We ran DD-r²SCAN on Bi_{Si}-Cl_{i} in Si-I (net spin 0 μB at charge +2 and 1 μB at charge +1) (remark: one charge is never the lowest (negative U); the pair isn't bound at some charges) and found that its (2+/+) level relative to the valence band maximum is 0.63 eV and its (2+/+) level's depth below the conduction band minimum is 0.51 eV. We ran DD-RSH-CAM on Cr_{Al} in monoclinic Al7BN8 (Cm, #8) (an ordered alloy, on the 4b site with 4 N neighbours at a mean 1.90 Å) (remark: less sure for a partly filled d or f shell; a charge may not be stable; the carriers may be the host's own; this method missed its lab check) and found that its (2−/3−) level relative to the valence band maximum is 5.70 eV and its (2−/3−) level's depth below the conduction band minimum is 0.20 eV. When interstitial Zr in monoclinic ZrO2 (P21/c) (net spin 1 μB at charge +1 and 0 μB at charge 0) is calculated with DD-r²SCAN, the (+/0) level relative to the valence band maximum is 5.07 eV and the (+/0) level's depth below the conduction band minimum is 0.95 eV. When a single interstitial Mo atom in a-Y2O3 (mean over cells' lowest sites) is calculated with DD-PBE0 on r²SCAN geometries (remark: not checked against measurements; a learned potential made the glass), the (6+/5+) level relative to the valence band maximum is 2.13 eV, the (5+/4+) level relative to the valence band maximum is 2.31 eV and the (4+/3+) level relative to the valence band maximum is 3.20 eV. We ran DD-r²SCAN on Ga_{As}-S_{As} in zinc-blende GaAs (in its lowest form at each charge) and found that its (0/−) level relative to the valence band maximum is 0.51 eV, its dε(0/-1)/dP, referenced to the VBM is 4 meV/GPa and its d[EC − ε(0/-1)]/dP is 110 meV/GPa. We ran r2SCAN meta-GGA on O_{F}-V_{F} in cubic CaF2 (Fm-3m, #225) (in its lowest form at each charge) (remark: not checked against measurements) and found that its (+/0) level relative to the valence band maximum is 2.56 eV, its dε(+1/0)/dP, referenced to the VBM is -11 meV/GPa and its d[EC − ε(+1/0)]/dP is 78 meV/GPa. We ran r²SCAN with HSE06 band edges on Mo_{i} in cubic Sc2O3 (Ia-3, #206) (remark: a lower state may be missing; less sure for a partly filled d or f shell; the host's gap may be too narrow) and found that its (+/0) level relative to the valence band maximum is 4.11 eV and its (+/0) level's depth below the conduction band minimum is 1.58 eV. When F_{P} in cubic Ga3AlP4 (P-43m, #215) (an ordered alloy) is calculated with HSE06 hybrid DFT, the (2+/0) level relative to the valence band maximum is 1.00 eV and the (2+/0) level's depth below the conduction band minimum is 1.29 eV. We ran HSE06 hybrid DFT on Cd_{C} in orthorhombic Si2CN4 (Aea2, #41) (remark: a charge may not be stable; the carriers may be the host's own; the host's gap may be too narrow) and found that its (4+/3+) level relative to the valence band maximum is 0.26 eV and its (4+/3+) level's depth below the conduction band minimum is 5.52 eV. When Ru on Al's site in InAlP2 (P-4m2) is calculated with r²SCAN with HSE06 band edges (remark: less sure for a partly filled d or f shell), the (+/0) level relative to the valence band maximum is 0.89 eV, the (+/0) level's depth below the conduction band minimum is 1.38 eV, the (0/−) level relative to the valence band maximum is 1.45 eV and the (0/−) level's depth below the conduction band minimum is 0.81 eV. We ran r2SCAN meta-GGA on Ni_{Al} in α-Al2O3 (R-3c, #167) (net spin 1 μB at charge 0 and 2 μB at charge -1) (remark: this method missed its lab check) and found that its (0/−) level relative to the valence band maximum is 1.89 eV and its (0/−) level's depth below the conduction band minimum is 5.26 eV. When Ag on Ge's site in diamond-cubic Ge (Fd-3m) (in its lowest form at each charge) is calculated with HSE06 hybrid DFT (remark: the spin is unsure; one charge would lose its carrier to a band), the (+/0) level relative to the valence band maximum is -0.02 eV, the dε(+1/0)/dP, referenced to the VBM is 7 meV/GPa and the d[EC − ε(+1/0)]/dP is 44 meV/GPa. As measured, Ge (Fd-3m) has a defect level above the valence band of 0.035 eV (for Ag, donor, substitutional, DLTS).